First-principles data

w-GaN:Gd with Gd at 25% of cation sites, fully relaxed, single Ga36Gd12N48 SQS / r²SCAN+rVV10 (remark: not checked against measurements) / ε11^S (static, ⊥ c) 11.45 / ε33^S (static) 13.76
AlN (wurtzite, overall cation-site occupancy: Mg 12.5%, Hf 12.5%, adjacent basal planes filled with dopants in turn), Al36Mg6Hf6N48 supercell, zero stress / hybrid DFT (HSE06) / ε11^S (static, ⊥ c) 8.65 / ε33^S (static) 9.62
Li and In co-doped wurtzite ZnO (25% and 25% of cation sites, respectively), fully relaxed, single Zn24Li12In12O48 SQS / DFT (r2SCAN) (remark: not checked against measurements) / ε11^S (static, ⊥ c) 10.40 / ε33^S (static) 13.57
w-AlN:Yb with Yb at 25% of cation sites, fully relaxed, single Al36Yb12N48 SQS / hybrid DFT (HSE06) / ε11^S (static, ⊥ c) 9.01 / ε33^S (static) 11.69
wurtzite Al0.67Sc0.33N with B on 16.7% of the cation sites, stress-free, one quasi-random Al24Sc16B8N48 cell / hybrid DFT (HSE06) / ε11^S (static, ⊥ c) 10.78 / ε33^S (static) 16.23
w-ZnO:Be with Be at 25% of cation sites, (0001) film, εxx = εyy = +3%, single SQS cell (Zn36Be12O48) / DFT (r2SCAN) (remark: not checked against measurements) / ε11^S (static, ⊥ c) 10.02 / ε33^S (static) 10.44
Li and Nb co-doped wurtzite GaN (4.17% and 4.17% of cation sites, respectively), fully relaxed, single Ga44Li2Nb2N48 SQS / DFT (PBEsol) (remark: not checked against measurements) / ε11^S (static, ⊥ c) 10.83 / ε33^S (static) 12.38
wurtzite BeO with Zn on 33.3% of the cation sites, stress-free, one quasi-random Be32Zn16O48 cell / DFT (r2SCAN) (remark: not checked against measurements) / ε11^S (static, ⊥ c) 8.15 / ε33^S (static) 9.02 / εxx^∞ (x ⊥ c) 3.33 / εzz^∞ (z ∥ c) 3.40
Mg and Hf co-doped wurtzite AlN (8.33% and 8.33% of cation sites, respectively), fully relaxed, single Al40Mg4Hf4N48 SQS / DFT-LDA / ε11^S (static, ⊥ c) 8.66 / ε33^S (static) 11.28
wurtzite ZnO with S on 4.17% of the anion sites, stress-free, Zn48O46S2 cell / hybrid DFT (HSE06) (remark: not checked against measurements) / ε11^S (static, ⊥ c) 8.30 / ε33^S (static) 9.28
w-Ga0.75Sc0.25N:Al with Al at 33.3% of cation sites, fully relaxed, single Ga20Al16Sc12N48 SQS / hybrid DFT (HSE06) (remark: not checked against measurements) / ε11^S (static, ⊥ c) 9.53 / ε33^S (static) 12.07
Ca and Ti co-doped wurtzite GaN (25% and 25% of cation sites, respectively), fully relaxed, single Ga24Ca12Ti12N48 SQS / DFT (PBEsol) (remark: not checked against measurements) / ε11^S (static, ⊥ c) 12.89 / ε33^S (static) 15.16
wurtzite GaN doped with Mg on 6.25% of cation sites and charge-compensated by vacancies on 2.08% of the N sites, fully relaxed, single Ga45Mg3N47 SQS / DFT-LDA (remark: not checked against measurements) / ε11^S (static, ⊥ c) 9.90 / ε33^S (static) 11.06
wurtzite AlN with Y on 16.7% of the cation sites, (0001) film at +1% biaxial strain, one quasi-random Al40Y8N48 cell / DFT-LDA (remark: not checked against measurements) / ε11^S (static, ⊥ c) 9.61 / ε33^S (static) 12.20
wurtzite ZnO with Si on 4.17% of the cation sites and compensating vacancies on 4.17% of the cation sites, stress-free, one quasi-random Zn44Si2O48 cell / DFT (PBEsol) (remark: not checked against measurements) / ε11^S (static, ⊥ c) 9.91 / ε33^S (static) 11.08
wurtzite GaN carrying Be on the cation sublattice at 8.33% site occupancy and O on the anion sublattice at 8.33% site occupancy, fully relaxed, single Ga44Be4N44O4 SQS / r²SCAN+rVV10 (remark: not checked against measurements) / ε11^S (static, ⊥ c) 10.20 / ε33^S (static) 11.13
Mg and Ge co-doped wurtzite AlN (16.7% and 16.7% of cation sites, respectively), fully relaxed, single Al32Mg8Ge8N48 SQS / DFT-LDA / ε11^S (static, ⊥ c) 8.59 / ε33^S (static) 9.87
wurtzite AlN doped with Ge (18.8% of cation sites), charge-compensated by cation vacancies (6.25% of cation sites), fully relaxed, single Al36Ge9N48 SQS / hybrid DFT (HSE06) / ε11^S (static, ⊥ c) 8.11 / ε33^S (static) 10.13
w-GaN:Gd with Gd at 33.3% of cation sites, (0001) film, εxx = εyy = +3%, single SQS cell (Ga32Gd16N48) / DFT-LDA (remark: not checked against measurements) / ε11^S (static, ⊥ c) 13.19 / ε33^S (static) 17.31
Zn and Ta co-doped wurtzite AlN (16.7% and 8.33% of cation sites, respectively), fully relaxed, single Al36Zn8Ta4N48 SQS / r²SCAN+rVV10 / ε11^S (static, ⊥ c) 8.95 / ε33^S (static) 10.72
wurtzite GaN with In on 8.33% of the cation sites, (0001) film at +3% biaxial strain, one quasi-random Ga44In4N48 cell / r²SCAN+rVV10 (remark: not checked against measurements) / ε11^S (static, ⊥ c) 10.90 / ε33^S (static) 11.30
w-Al0.67Sc0.33N:B with B at 16.7% of cation sites, (0001) film, εxx = εyy = +3%, single SQS cell (Al24Sc16B8N48) / DFT (PBEsol) (remark: not checked against measurements) / ε11^S (static, ⊥ c) 12.20 / ε33^S (static) 20.83
wurtzite polymorph of Al0.67Sc0.33N with P substituting for 4.17 of every 100 anions, fully relaxed, single Al32Sc16P2N46 SQS / DFT (PBEsol) / ε11^S (static, ⊥ c) 10.49 / ε33^S (static) 13.84
Zn and Ti co-doped wurtzite GaN (25% and 25% of cation sites, respectively), fully relaxed, single Ga24Zn12Ti12N48 SQS / DFT (PBEsol) (remark: not checked against measurements) / ε11^S (static, ⊥ c) 12.87 / ε33^S (static) 14.84
w-GaN:Lu with Lu at 16.7% of cation sites, (0001) film, εxx = εyy = -1%, single SQS cell (Ga40Lu8N48) / DFT (r2SCAN) (remark: not checked against measurements) / ε11^S (static, ⊥ c) 9.90 / ε33^S (static) 11.45
AlN (wurtzite, overall cation-site occupancy: Mg 25%, Zr 25%, adjacent basal planes filled with dopants in turn), Al24Mg12Zr12N48 supercell, zero stress / DFT-LDA / ε11^S (static, ⊥ c) 10.64 / ε33^S (static) 11.81
w-Zn0.67Mg0.33O:Ca with Ca at 4.17% of cation sites, fully relaxed, single Zn30Mg16Ca2O48 SQS / hybrid DFT (HSE06) (remark: not checked against measurements) / ε11^S (static, ⊥ c) 7.05 / ε33^S (static) 8.19
w-Al0.67Sc0.33N:La with La at 8.33% of cation sites, (0001) film, εxx = εyy = 0%, single SQS cell (Al28Sc16La4N48) / DFT (PBEsol) (remark: not checked against measurements) / ε11^S (static, ⊥ c) 11.91 / ε33^S (static) 16.21
wurtzite GaN with In on 4.17% of the cation sites, stress-free, one quasi-random Ga46In2N48 cell / hybrid DFT (HSE06) (remark: not checked against measurements) / ε11^S (static, ⊥ c) 9.38 / ε33^S (static) 10.41
wurtzite Zn0.67Mg0.33O with Sn on 2.08% of the cation sites and compensating vacancies on 2.08% of the cation sites, stress-free, one quasi-random Zn30Mg16SnO48 cell / hybrid DFT (HSE06) (remark: not checked against measurements) / ε11^S (static, ⊥ c) 7.21 / ε33^S (static) 8.65
wurtzite GaN doped with Si (18.8% of cation sites), charge-compensated by cation vacancies (6.25% of cation sites), fully relaxed, single Ga36Si9N48 SQS / r²SCAN+rVV10 (remark: not checked against measurements) / ε11^S (static, ⊥ c) 9.41 / ε33^S (static) 10.49
wurtzite Al0.75Sc0.25N with Si on 6.25% of the cation sites and compensating vacancies on 2.08% of the cation sites, (0001) film at -1% biaxial strain, one quasi-random Al32Sc12Si3N48 cell / DFT-LDA (remark: not checked against measurements) / ε11^S (static, ⊥ c) 9.53 / ε33^S (static) 12.41